Q: What does PET-MAD (a learned potential) give for O on Ni/Co/Ni(111) (ε = +5%)?
A: The adsorption energy ΔE_O at θ = 1/4 ML is -3.66 eV, the energy of adsorption of additional oxygen from 1/4 up to 1/2 monolayer coverage is -2.99 eV, the adsorption energy of oxygen on increasing the coverage from 1/2 to 1 ML is -1.54 eV and the perpendicular O vibrational frequency at 1/4 ML is 472 cm-1.

Task: estimate the PET-MAD (a learned potential) result for O* on strained Pt(111) (ε = +2.4%).
Answer: adsorption energy ΔE_O at θ = 1/4 ML -2.29 eV, energy of adsorption of additional oxygen from 1/4 up to 1/2 monolayer coverage -1.69 eV, adsorption energy of oxygen on increasing the coverage from 1/2 to 1 ML -0.699 eV and perpendicular O vibrational frequency at 1/4 ML 426 cm-1

Q: What does PET-MAD (a learned potential) give for O on the Ir(111)-supported Mo monolayer with an interlayer of Rh (slab strained by +0.8%)?
A: The adsorption energy ΔE_O at θ = 1/4 ML is -5.24 eV, the energy of adsorption of additional oxygen from 1/4 up to 1/2 monolayer coverage is -5.15 eV, the adsorption energy of oxygen on increasing the coverage from 1/2 to 1 ML is -4.68 eV and the perpendicular O vibrational frequency at 1/4 ML is 524 cm-1.

Task: estimate the BEEF-vdW (Quantum ESPRESSO) result for O* on strained Co(0001) (ε = +7%).
Answer: adsorption energy ΔE_O at θ = 1/4 ML -2.87 eV, energy of adsorption of additional oxygen from 1/4 up to 1/2 monolayer coverage -2.20 eV, adsorption energy of oxygen on increasing the coverage from 1/2 to 1 ML -1.39 eV and change in work function at a coverage of 1/4 monolayer 0.44 eV

Q: What does PET-MAD (a learned potential) give for the O-covered Zr–Nb–Zr(0001) surface?
A: The adsorption energy ΔE_O at θ = 1/4 ML is -6.71 eV, the energy of adsorption of additional oxygen from 1/4 up to 1/2 monolayer coverage is -6.72 eV, the adsorption energy of oxygen on increasing the coverage from 1/2 to 1 ML is -6.66 eV and the perpendicular O vibrational frequency at 1/4 ML is 458 cm-1.

Q: What does BEEF-vdW (VASP, free layers: 2, layers: 4) give for O* on strained V(110) (ε = +1%)?
A: The adsorption energy ΔE_O at θ = 1/4 ML is -4.93 eV and the change in work function at a coverage of 1/4 monolayer is -0.04 eV.

Task: estimate the HSE06 (VASP) result for oxygen on a monolayer of Pt on Pt on Pd(111) at +2.2% strain.
Answer: adsorption energy ΔE_O at θ = 1/4 ML -1.26 eV and change in work function at a coverage of 1/4 monolayer 0.20 eV

Q: What does the mean of r2SCAN and BEEF-vdW give for O* on strained Al(111) (ε = -4.5%)?
A: The adsorption energy ΔE_O at θ = 1/4 ML is -4.37 eV, the energy of adsorption of additional oxygen from 1/4 up to 1/2 monolayer coverage is -4.37 eV, the adsorption energy of oxygen on increasing the coverage from 1/2 to 1 ML is -4.63 eV, the change in work function at a coverage of 1/4 monolayer is 0.04 eV, the perpendicular O vibrational frequency at 1/4 ML is 428 cm-1 and the swap energy of the two topmost layers of the oxygen-covered surface is 0.00 eV/atom.

Q: What does PET-MAD (a learned potential) give for O* on strained Re(0001) (ε = +10.5%)?
A: The adsorption energy ΔE_O at θ = 1/4 ML is -5.19 eV, the energy of adsorption of additional oxygen from 1/4 up to 1/2 monolayer coverage is -4.83 eV, the adsorption energy of oxygen on increasing the coverage from 1/2 to 1 ML is -4.01 eV and the perpendicular O vibrational frequency at 1/4 ML is 476 cm-1.

Task: estimate the PET-MAD (a learned potential) result for O on the Pt(111)-supported Os monolayer with an interlayer of Au (slab strained by +5%).
Answer: adsorption energy ΔE_O at θ = 1/4 ML -5.30 eV, energy of adsorption of additional oxygen from 1/4 up to 1/2 monolayer coverage -4.00 eV, adsorption energy of oxygen on increasing the coverage from 1/2 to 1 ML -2.98 eV and perpendicular O vibrational frequency at 1/4 ML 364 cm-1

Task: estimate the PET-MAD (a learned potential) result for oxygen on a monolayer of Re on Ir on Re(0001) at -2% strain.
Answer: adsorption energy ΔE_O at θ = 1/4 ML -4.22 eV, energy of adsorption of additional oxygen from 1/4 up to 1/2 monolayer coverage -4.22 eV, adsorption energy of oxygen on increasing the coverage from 1/2 to 1 ML -3.81 eV and perpendicular O vibrational frequency at 1/4 ML 527 cm-1

Q: What does r2SCAN (VASP) give for atomic oxygen on the Co monolayer supported on Cu(111)?
A: The adsorption energy ΔE_O at θ = 1/4 ML is -3.15 eV, the energy of adsorption of additional oxygen from 1/4 up to 1/2 monolayer coverage is -2.06 eV, the change in work function at a coverage of 1/4 monolayer is 0.11 eV and the perpendicular O vibrational frequency at 1/4 ML is 486 cm-1.

Q: What does PET-MAD (a learned potential) give for O on Nb/Ir/Nb(110) (ε = -2.5%)?
A: The adsorption energy ΔE_O at θ = 1/4 ML is -6.48 eV, the energy of adsorption of additional oxygen from 1/4 up to 1/2 monolayer coverage is -5.63 eV, the adsorption energy of oxygen on increasing the coverage from 1/2 to 1 ML is -4.93 eV and the perpendicular O vibrational frequency at 1/4 ML is 506 cm-1.

Task: estimate the PET-MAD (a learned potential) result for oxygen on a monolayer of Ni on Cu on Co(0001) at -4.9% strain.
Answer: adsorption energy ΔE_O at θ = 1/4 ML -3.24 eV, energy of adsorption of additional oxygen from 1/4 up to 1/2 monolayer coverage -2.08 eV, adsorption energy of oxygen on increasing the coverage from 1/2 to 1 ML 0.495 eV and perpendicular O vibrational frequency at 1/4 ML 605 cm-1

Task: estimate the PET-MAD (a learned potential) result for O* on strained Ni(111) (ε = +4.2%).
Answer: adsorption energy ΔE_O at θ = 1/4 ML -3.77 eV, energy of adsorption of additional oxygen from 1/4 up to 1/2 monolayer coverage -3.02 eV, adsorption energy of oxygen on increasing the coverage from 1/2 to 1 ML -1.47 eV and perpendicular O vibrational frequency at 1/4 ML 494 cm-1

Q: What does r2SCAN (VASP, free layers: 2, k points: 12, layers: 4) give for O* on strained Zr(0001) (ε = -2%)?
A: The adsorption energy ΔE_O at θ = 1/4 ML is -6.19 eV, the energy of adsorption of additional oxygen from 1/4 up to 1/2 monolayer coverage is -6.03 eV, the adsorption energy of oxygen on increasing the coverage from 1/2 to 1 ML is -5.30 eV, the change in work function at a coverage of 1/4 monolayer is -0.20 eV and the perpendicular O vibrational frequency at 1/4 ML is 429 cm-1.